Calculated properties

Task: estimate the DFT-r2SCAN result for CoRuGaSi (space group F-43m).
Answer: DOS at the Fermi level 0.28 per eV per atom

Task: estimate the DFT-r2SCAN result for Sr2Pd6P3 (space group #189).
Answer: DOS at the Fermi level 0.23 per eV per atom